DFT results

According to LAK on r2SCAN geometries, an O atom (bonded to 3 In; 2.74 Å from the defect) at interstitial H (charge -1; as H on metal; nearest metals In at 1.8 Å, In at 2.2 Å, In at 2.8 Å, In at 3.4 Å and In at 3.5 Å) in In₂O₃ with an amorphous structure (remark: such values missed their lab check; a learned potential made the glass; usually not the lowest form at this charge) has an oxygen-17 quadrupolar coupling C_Q of 4.93 MHz.
According to HSE06 on r2SCAN geometries, an O atom (bonded to 1 In, 2 Ga and 1 Zn; to 2 Ga and 1 Zn without the defect; 3.90 Å from the defect) at interstitial H (charge -1; as a hydroxyl; nearest metals In at 2.6 Å, Zn at 2.6 Å, Ga at 3.0 Å, Ga at 3.0 Å and Ga at 3.1 Å) in amorphous InGaZnO4 of low density (5.24 g/cm³) (remark: such values missed their lab check; a learned potential made the glass; metals trap two of the electrons, and in HSE06 such forms are almost never as stable as charge +1) has an oxygen-17 quadrupolar coupling C_Q of 3.90 MHz.
At the r2SCAN level, an O atom (bonded to 2 Ga and 1 Zn; 2.79 Å from the defect) at interstitial H (charge +1; as a hydroxyl; nearest metals Zn at 2.2 Å, Ga at 2.5 Å, Ga at 2.8 Å, Zn at 2.8 Å and In at 3.0 Å) in amorphous InGaZnO_x (In/Ga/Zn molar ratio 3/1/2) (remark: such values missed their lab check; a learned potential made the glass) shows an oxygen-17 quadrupolar coupling C_Q of 4.07 MHz and an EFG tensor asymmetry of 0.70.
According to LAK on r2SCAN geometries, an O atom (bonded to 1 In and 2 Ga at 1.80 to 2.05 Å) in amorphous indium-gallium oxide (1:1 In:Ga) (pristine structure from quench run 1) (remark: such values missed their lab check; a learned potential made the glass) has an oxygen-17 quadrupolar coupling C_Q of 5.33 MHz.
According to HSE06 on r2SCAN geometries, an O atom (bonded to 1 In and 3 Zn; 3.26 Å from the defect) at an O vacancy (charge +2; the missing O was bonded to 1 In and 3 Zn; nearest metals Zn at 2.0 Å, In at 2.3 Å, Zn at 2.4 Å, Zn at 2.5 Å and In at 3.6 Å) in amorphous InGaZnO_x (In/Ga/Zn molar ratio 5/1/6) (remark: such values missed their lab check; a learned potential made the glass) has an oxygen-17 quadrupolar coupling C_Q of 2.61 MHz.
According to HSE06 on r2SCAN geometries, an O atom (bonded to 3 In and 1 Ga; 3.07 Å from the defect) at interstitial H (charge -1; as a hydroxyl; nearest metals In at 2.7 Å, In at 2.8 Å, In at 2.9 Å, Ga at 2.9 Å and Ga at 2.9 Å) in amorphous InGaZnO_x (In/Ga/Zn molar ratio 2/1/1) (remark: such values missed their lab check; a learned potential made the glass; metals trap two of the electrons, and in HSE06 such forms are almost never as stable as charge +1; includes a lasting rearrangement of the glass) has an oxygen-17 quadrupolar coupling C_Q of -1.97 MHz.
According to LAK on r2SCAN geometries, an O atom (bonded to 3 Ga at 1.86 to 1.89 Å) (the 2nd highest in coupling of 3 such) in Ga₂O₃ with an amorphous structure (pristine structure from quench run 1) (remark: such values missed their lab check; a learned potential made the glass) has an oxygen-17 quadrupolar coupling C_Q of 5.53 MHz.
According to HSE06 on r2SCAN geometries, an O atom (bonded to 3 In; 3.55 Å from the defect) at an O vacancy holding one H (charge -1; as H on metal; the missing O was bonded to 3 In; nearest metals In at 2.1 Å, In at 2.2 Å, In at 2.4 Å, Ga at 2.9 Å and In at 3.5 Å) in amorphous InGaZnO_x (In/Ga/Zn molar ratio 10/1/1) (remark: such values missed their lab check; a learned potential made the glass; it may ionize in a larger cell; metals trap two of the electrons, and in HSE06 such forms are almost never as stable as charge +1; includes a lasting rearrangement of the glass) has an oxygen-17 quadrupolar coupling C_Q of 5.51 MHz.